DFT results

[PET-OMAD-S (machine-learned potential)] ordered Mg₀.₂₅Cd₀.₂₅Zn₀.₂₅Hg₀.₂₅Te (Pmm2): polycrystalline shear modulus in the Voigt-Reuss-Hill approximation = 14.03 GPa, Young's modulus (Voigt–Reuss–Hill average) = 37.73 GPa, Poisson's ratio (Voigt–Reuss–Hill average) = 0.345, polycrystalline longitudinal sound velocity = 3.187 km/s, transverse acoustic velocity vT in polycrystalline form = 1.550 km/s, elastic Debye temperature θD = 162.6 K
[DFT (PBEsol)] Sr₃Hg₂P₄ (C2/m), on the lattice of Sr3Zn2P4: polycrystalline shear modulus in the Voigt-Reuss-Hill approximation = 38.97 GPa, Young's modulus (Voigt–Reuss–Hill average) = 100.2 GPa, Poisson's ratio (Voigt–Reuss–Hill average) = 0.286, polycrystalline longitudinal sound velocity = 4.454 km/s, transverse acoustic velocity vT in polycrystalline form = 2.438 km/s, elastic Debye temperature θD = 288.1 K
[PET-OMAD-S (machine-learned potential)] ordered Mg₀.₃₇₅Zn₀.₆₂₅S₀.₇₅Te₀.₂₅ (P3m1): polycrystalline shear modulus in the Voigt-Reuss-Hill approximation = 21.20 GPa, Young's modulus (Voigt–Reuss–Hill average) = 56.72 GPa, elastic stiffness c11 = 89.93 GPa, elastic stiffness c12 = 46.28 GPa, elastic stiffness c13 = 37.63 GPa, elastic stiffness c33 = 101.0 GPa
[PET-OMAD-S (machine-learned potential)] TiMo₂Si₂C₅ (P3m1): polycrystalline shear modulus in the Voigt-Reuss-Hill approximation = 54.49 GPa, Young's modulus (Voigt–Reuss–Hill average) = 150.4 GPa, elastic stiffness c11 = 327.5 GPa, elastic stiffness c12 = 143.1 GPa, elastic stiffness c13 = 136.2 GPa, elastic stiffness c33 = 409.0 GPa
[r2SCAN meta-GGA] Hg₂PbSiP₄ (I4̄): polycrystalline shear modulus in the Voigt-Reuss-Hill approximation = 33.32 GPa, Young's modulus (Voigt–Reuss–Hill average) = 85.90 GPa, elastic stiffness c11 = 98.20 GPa, elastic stiffness c12 = 51.69 GPa, elastic stiffness c13 = 54.37 GPa
[DFT (PBEsol)] KCdBiBr₆ (P312): polycrystalline shear modulus in the Voigt-Reuss-Hill approximation = 4.86 GPa, Young's modulus (Voigt–Reuss–Hill average) = 12.95 GPa, elastic stiffness c11 = 27.36 GPa, elastic stiffness c12 = 15.37 GPa, elastic stiffness c13 = 9.10 GPa
[MACE-MPA-0 (machine-learned potential)] SrMg₂Sb₂O₈ (R3̄): polycrystalline shear modulus in the Voigt-Reuss-Hill approximation = 23.93 GPa, Young's modulus (Voigt–Reuss–Hill average) = 59.96 GPa, elastic stiffness c11 = 143.7 GPa, elastic stiffness c12 = 65.49 GPa, elastic stiffness c13 = 19.25 GPa, elastic stiffness c33 = 23.49 GPa
[MACE-MPA-0 (machine-learned potential)] Mn₂Ni₃Au₃ (Pmmm): polycrystalline shear modulus in the Voigt-Reuss-Hill approximation = 61.79 GPa, Young's modulus (Voigt–Reuss–Hill average) = 163.0 GPa, Poisson's ratio (Voigt–Reuss–Hill average) = 0.319, polycrystalline longitudinal sound velocity = 4.287 km/s, transverse acoustic velocity vT in polycrystalline form = 2.211 km/s, elastic Debye temperature θD = 303.0 K